tetragonal intermetallic Mg2Ni (space group I4/mcm) was studied in r2SCAN, where its colour CIELAB (L*) equals 79, its colour CIELAB (a*) equals 7, its colour CIELAB (b*) equals -7 and its colour CIELAB (C*) equals 10.